{"compound": "PdRh2S4", "space_group": "Fd-3m", "method": "DFT (r2SCAN)", "unscreened plasma energy of the conduction electrons [eV]": 2.70, "lowest-energy plasmon [eV]": 5.55, "fraction of incident sunlight absorbed by an opaque specimen [%]": 55, "visible transmittance T_vis at a film thickness of 10 nm [%]": 29, "⟨ε2^inter⟩ (800–2500 nm)": 10}
{"compound": "epsilon-TiH2", "space_group": "I4/mmm, tetragonal", "method": "DFT (r2SCAN)", "unscreened plasma energy of the conduction electrons [eV]": 3.27, "smallest principal Drude plasma energy ħω_p [eV]": 3.20, "lowest-energy plasmon [eV]": 8.46, "−Re(ε)/Im(ε) at a wavelength of 633 nm": 0.17, "fraction of incident sunlight absorbed by an opaque specimen [%]": 43, "visible transmittance T_vis at a film thickness of 10 nm [%]": 28}
{"compound": "orthorhombic La4ZnTe3", "space_group": "Cmmm, orthorhombic", "method": "r2SCAN+rVV10", "unscreened plasma energy of the conduction electrons [eV]": 2.06, "smallest principal Drude plasma energy ħω_p [eV]": 1.79, "lowest-energy plasmon [eV]": 10.72, "−Re(ε)/Im(ε) at a wavelength of 633 nm": 0.06, "fraction of incident sunlight absorbed by an opaque specimen [%]": 57, "visible transmittance T_vis at a film thickness of 10 nm [%]": 66}
{"compound": "cubic MgTiAgAu", "space_group": "F-43m, cubic", "method": "DFT (r2SCAN)", "unscreened plasma energy of the conduction electrons [eV]": 3.53, "lowest-energy plasmon [eV]": 11.19, "−Re(ε)/Im(ε) at a wavelength of 633 nm": 0.04, "fraction of incident sunlight absorbed by an opaque specimen [%]": 45, "visible transmittance T_vis at a film thickness of 10 nm [%]": 33, "⟨ε2^inter⟩ (800–2500 nm)": 38}